Computed values

* 4H-SiC (space group P63mc), Sc on C's site, 4H polytype, hexagonal (h) C site, charge +1, Sc relaxed off the site, like an interstitial beside a vacancy: GGA-PBEsol (remark: from a small supercell, whose images affect the defect strongly) distance from Sc to C (the 2 nearest C among the neighbors of Sc and of its starting site) 2.18 Å, stretching force constant between Sc and C (the 2 nearest C among the neighbors of Sc and of its starting site) 7.8 eV/Å², distance from Sc to Si (the nearest Si among the neighbors of Sc and of its starting site) 2.25 Å, stretching force constant between Sc and Si (the nearest Si among the neighbors of Sc and of its starting site) 15.8 eV/Å², distance from Sc to Si (the 2nd to 3rd nearest Si among the neighbors of Sc and of its starting site) 2.36 Å, stretching force constant between Sc and Si (the 2nd to 3rd nearest Si among the neighbors of Sc and of its starting site) 12.0 eV/Å²